First-principles data

crystal; symmetry; system; functional; remark; result; measured
monoclinic MoReS4; C2/m, monoclinic; -; r2SCAN+D3(BJ); -; V/N 17.7 A^3/atom; -
rhombohedral Al2GaInO6; R3, rhombohedral; neutral O vacancy (4-fold site), 40-atom cell, from the pure elements; DFT (PBE); -; energy of formation 4.40 eV; -
rhombohedral As2Ga4InP3(11-20) slab; R3m, rhombohedral; 7.9 Å film; DFT (PBEsol); -; CBM depth below vacuum 4.10 eV; -
monoclinic Ge4SSe2Te; Pm, monoclinic; Se-site As (site 1 of 2), 1 in 8; rVV10; -; substitution energy 1.18 eV; -
tetragonal zirconia(100) slab; -; 8.9 Å film; DFT (PBE); -; CBM depth below vacuum 1.92 eV; ZrO2 (phase not stated): electron affinity = 2.5 eV
hexagonal Mo3S8Sn; P-6m2, hexagonal; neutral S vacancy (site 3 of 4), 36-atom cell; PBE+D3(BJ); -; density of states within about 0.4 eV of the Fermi energy 0.163 states/eV per atom; -
trigonal NiPd5; P-3m1, trigonal; -; DFT (PBE); -; "density of states within about 0.2 eV of the Fermi energy 1.681 states/eV per atom; spin polarization near EF -41.84 %; largest local magnetic moment (spin contribution) 0.962 μ_B"; -
rhombohedral Cd2ClP(11-20) slab; R3m, rhombohedral; 6.5 Å film; r2SCAN+D4; -; CBM depth below vacuum 3.85 eV; -
tetragonal ordered CdSe0.8Te0.2; I-4m2, tetragonal; -; bond-order (force field); -; "elastic stiffness coefficient c44 24.22 GPa; isotropic Poisson ratio (VRH) 0.327; longitudinal wave speed cL in a polycrystal 3.604 km/s; polycrystalline transverse sound velocity 1.827 km/s; Debye temperature derived from elastic moduli 199.0 K"; -
tetragonal Al2CuMn; P4/mmm, tetragonal; -; DFT-LDA; -; "density of states within about 0.2 eV of the Fermi energy 0.417 states/eV per atom; ⟨vF⟩ 4.579 10⁵ m/s; spin polarization near EF -6.32 %; largest local magnetic moment (spin contribution) 2.347 μ_B"; -
tetragonal AlAs3In2; I-4m2, tetragonal; neutral Al-on-In antisite, 30-atom cell; HSE06@PBE; -; "calculated max. energy gap near EF 0.754 eV; calculated energy separation between the highest filled and lowest empty states 0.754 eV"; -
rhombohedral CGe2Si(11-20) slab; R3m, rhombohedral; 5.3 Å film; DFT (PBE); doubtful; density of states within about 0.2 eV of the Fermi energy 0.140 states/eV per atom; -
half-Heusler BiCuMg; -; neutral Bi vacancy, 24-atom cell; DFT (PBEsol); -; "mean outward relaxation of the nearest neighbours around the defect 0.088 Å; maximum displacement of a host atom from its unrelaxed position 0.166 Å"; -
orthorhombic O4TiV; Cmmm, orthorhombic; -; DFT (PBEsol); -; "lattice parameter a 6.440 Å; lattice constant b 6.501 Å; lattice constant c 2.875 Å"; -
monoclinic CoHfNiSi2; C2/m, monoclinic; -; DFT (PBEsol); -; V/N 13.1 A^3/atom; -
tetragonal GaNi6Si; P4/mmm, tetragonal; Ni-site Pt (next to 8 Ni and 4 Si), 4.17% Pt; DFT (PBEsol); doubtful; "density of states within about 0.4 eV of the Fermi energy 0.724 states/eV per atom; spin polarization near EF -16.43 %"; -
cubic magnesium oxide(001) slab; Fm-3m, cubic; 12.5 Å film; DFT-LDA; -; "avg. NN distance rNN 2.076 Å; slab thickness between the outermost nuclei 10.46 Å; min. internuclear distance 2.067 Å"; -
monoclinic Cu3InO6Sc2; C2/m, monoclinic; -; LDA+U; -; calculated band gap 2.62 eV; -
hexagonal Ag3AsCa3P2; P-62c, hexagonal; -; DFT (PBEsol); -; mixing enthalpy with respect to P-62m CaAgP and P-62m CaAgAs 4.206 meV per atom; -
Bi3SbSeTe5; -; neutral Te vacancy (site 5 of 5) in a sheet, 20-atom cell; PBEsol+D3(BJ); -; "calculated max. energy gap near EF 0.470 eV; calculated energy separation between the highest filled and lowest empty states 0.470 eV"; -
Al2NP; R3m; S substituting for P, 12.5% S; DFT (PBE); -; "lattice parameter a 3.475 Å; lattice constant c 17.50 Å; relative change in mean atomic volume -0.287 %"; -
In4Al2P3Sb3; P3m1; neutral P vacancy (site 2 of 3), 36-atom cell; DFT (PBEsol); -; "mean outward relaxation of the nearest neighbours around the defect -0.340 Å; maximum displacement of a host atom from its unrelaxed position 0.674 Å"; -
monoclinic CoPdSi2; P2_1, monoclinic; -; DFT (PBE); -; V/N 12.6 A^3/atom; -
tetragonal BaCdO4Pb; I4mm, tetragonal; -; HSE06@PBE; -; calculated band gap 1.22 eV; -